DFT results

r2SCAN run on tetragonal AlPt5Sb (P4/mmm) finished: mass per unit volume = 15.98 g/cm3, signed distance to the hull of all other phases (positive above) = -6 meV/atom, cohesive energy per atom = 5.51 eV/atom, density of states at the Fermi level = 0.16 per eV per atom